Simulation summary

## Ta(CH3)3Cl2* → Ta(CH2)(CH3)2Cl2* + H* on Cl-precovered, Si-terminated TaSi2(10-12) (7.9 Cl/nm²), slab area 1.53 × 10⁻¹⁴ cm² per cell
RPBE//rev-vdW-DF2 results
remark: the surface itself rearranges; the layer rearranges into a lower form than its reference; counts from the reactant's rearranged layer; the top may be too high, as its layer is in a higher form than the reactant's; may include a further rebuilding of the surface; the reactant is unbound in this method, so this means little
activation energy from the adsorbed reactant: 3.18 eV

## α-cristobalite SiO2(101) surface with 4.9 single silanol groups per nm², band of the C-H stretch of CH bonded to two O (one mode per cell) at the reacting site after the step O-Ru(C5H5)* + HCOOH → O-Ru(O2CH)* + CpH (earlier: RuCp2 binds at O-H and loses Cp as CpH), computational cell 1.6 nm² in area
DFT-PBEsol results
remark: not checked against measurements; the product may have lower forms
infrared intensity I⊥ (per cell, field perpendicular to the surface plane): 3.8 km/mol

## Y-substituted wurtzite AlN (33.3% cation-site substitution), +2% biaxially strained (0001) film, disorder represented by a single Al32Y16N48 SQS, concerted polarization flip through the flat-layered hexagonal structure
r2SCAN+rVV10 results
Ps = ΔP/2 along the c axis: 94.1 μC/cm2
mean displacement of the anion sublattice relative to the cation sublattice: 0.982 Å
path-averaged Z* per anion: -3.05 e

## aqueous-phase oxidation of the Si-Si bond of SiF3-Si(SiH3)2GeH3 (SiGe cluster model) by HO2⁻, with 3 more explicit water molecules and 1 mol dm⁻³ etchant, oxidation in more than one step, not the most favourable route found
ωB97M-V/C-PCM//B3LYP-D4 results
remark: this method missed its lab check; rough, as a constrained structure stands in for a saddle
largest free energy barrier at 25 °C measured from the reactants or any preceding minimum: 86.7 kJ/mol